DFT results

| Crystal | Symmetry | Method | Formation energy per atom [eV per atom] |
|---|---|---|---|
| TiV2GaC2 | P63/mmc | r2SCAN meta-GGA | -0.7 |
| Mg4ZnO5 | C2/m | r2SCAN meta-GGA | -2.7 |